First-principles data

Fe1 Ge3 Mg5 (No. 12) by DFT-r2SCAN => volume 20.5 Å³ per atom